formula; symmetry; functional; volume [Å³ per atom]
Y3Si6N11; P4bm; PET-OMAD-S (machine-learned potential); 11.9